{"compound": "volume diffusion of silicon in molybdenum", "method": "r²SCAN", "remark": "this method missed its lab check", "activation energy for migration of the Si–vacancy pair on Mo sites [eV]": 1.37}